Calculated properties

[DFT-r2SCAN] orthorhombic BaFe2OS2 (No. 59): formation energy = -1.5 eV/atom